Computed values

Q: What does DFT (r2SCAN) give for Ba20PtRu11O48 (Pm)?
A: The shortest Ru–O distance is 1.86 angstrom, the shortest Pt–O distance is 2.01 angstrom and the shortest Ba–O distance is 2.51 angstrom.

Q: What does DFT (r2SCAN) give for YMnCoB<sub>2</sub> (I-4m2, No. 119)?
A: The shortest Co–B distance is 2.05 angstrom, the shortest Mn–B distance is 2.05 angstrom and the shortest Y–B distance is 2.86 angstrom.

Task: estimate the DFT (r2SCAN) result for K2MgCr2O8·2H2O (P-1).
Answer: shortest O–H distance 0.98 angstrom, shortest Cr–O distance 1.60 angstrom, shortest Mg–O distance 2.05 angstrom and shortest K–O distance 2.72 angstrom

Q: What does DFT (r2SCAN) give for Ta4CrRu3 (P4/mmm)?
A: The shortest Ta–Cr distance is 2.66 angstrom and the shortest Ta–Ru distance is 2.71 angstrom.

Task: estimate the r2SCAN+rVV10 result for CsHgScI<sub>6</sub> (C2, No. 5).
Answer: shortest Hg–I distance 2.73 angstrom, shortest Sc–I distance 2.82 angstrom and shortest Cs–I distance 3.74 angstrom

Task: estimate the DFT (r2SCAN) result for Hf<sub>2</sub>Ni<sub>9</sub>Te (P4/mmm, No. 123).
Answer: closest Ni–Ni contact distance 2.60 angstrom, shortest Hf–Ni distance 2.61 angstrom and shortest Ni–Te distance 2.61 angstrom

Q: What does DFT (r2SCAN) give for SrIr<sub>2</sub>As<sub>2</sub> (I4/mmm, No. 139)?
A: The shortest Ir–As distance is 2.49 angstrom and the shortest Sr–As distance is 3.27 angstrom.

Q: What does r2SCAN+rVV10 give for La2Te4SeS (Amm2)?
A: The shortest La–S distance is 2.94 angstrom, the shortest La–Se distance is 2.98 angstrom and the closest Te–Te contact distance is 3.03 angstrom.